Computed values

Calculations on a Cd dopant on a Zn site in CoGa2Sc4Zn (R-3m, no. 166) (1 in every 4 substituted) with r2SCAN+rVV10 yield a density of states within about 0.4 eV of the Fermi energy of 0.446 states/eV per atom, a spin polarization P close to the Fermi level of 1.67 %, a net magnetic moment of the simulation cell (spin only) of 2.675 μ_B and a highest spin magnetic moment among all atomic sites of 1.675 μ_B. Calculations on a (010)-oriented surface of Ag4Ba3Sn2 (C2/m, no. 12) (d_slab = 9.6 Å) with DFT-HSE06 yield a density of states within about 0.2 eV of the Fermi energy of 0.559 states/eV per atom. Calculations on Co5PdNi6 (Cmmm) with DFT-HSE06 yield a calculated band-gap energy of 0.0 eV. With sX-LDA, we obtain for a (010)-oriented surface of FFrO2Se (P21/m, no. 11) (d_slab = 16.5 Å) a calculated band-gap energy of 4.8 eV. Calculations on a Sn dopant on a Mg site (next to 10 Mg and 2 Ni) in Mg5Ni (P-62m, no. 189) (1 in every 30 substituted) with DFT (LDA) (remark: doubtful: it includes the strain energy of another functional's geometry) yield a substitution energy E_sub of -0.7 eV. Experimentally, Ag2In2GeSe6 (Cc) has an optical gap of 1.59 eV (single crystal, 200 K). With HISS, we obtain for Ag2In2GeSe6 (Cc) a calculated widest band gap in the vicinity of the Fermi level of 1.946 eV and a calculated highest occupied to lowest unoccupied eigenvalue gap of 1.946 eV. With SevenNet-0 (machine-learned potential), we obtain for a Ti dopant on an Au site in A15 AuV3 (Pm-3n, no. 223) (1 in every 8 substituted) a substitution energy E_sub of 0.4 eV. Calculations on a (100)-oriented surface of O4Sn3 (Pbam, no. 55) (d_slab = 7.3 Å) with PET-OMAD-S (machine-learned potential) yield a surface energy γ of 0.2 J/m². Calculations on NbRh3Ti2 (P4/mmm, no. 123) with DFT-r2SCAN yield a calculated band-gap energy of 0.0 eV. With MACE-MPA-0 (machine-learned potential), we obtain for BaSr2TeS2 (Cc) a Voigt–Reuss–Hill shear modulus of 23.64 GPa, a Hill-averaged Young's modulus of 58.71 GPa, a max. Γ phonon freq. (computed cell) of 210.7 cm-1, an E_mix (ref. BaSr2S3 and BaSr2Te3, both C2/c) of 38.30 meV/atom, an isotropic Poisson ratio (VRH) of 0.242 and an isotropic aggregate V_P of 4.074 km/s. Calculations on B2Fe2NbTa (Amm2, no. 38) with DFT-r2SCAN yield a density of states within about 0.4 eV of the Fermi energy of 0.340 states/eV per atom, a spin polarization P close to the Fermi level of -14.93 % and a highest spin magnetic moment among all atomic sites of 2.623 μ_B. With PET-MAD-S 1.6+D3(BJ) (machine-learned potential), we obtain for Ba3PoSe2 (P-3m1, no. 164) a Voigt–Reuss–Hill shear modulus of 21.16 GPa, a Hill-averaged Young's modulus of 53.53 GPa, a second-order elastic constant C11 of 65.67 GPa, a second-order elastic constant C12 of 21.29 GPa, a second-order elastic constant C13 of 28.09 GPa and a second-order elastic constant C33 of 55.18 GPa.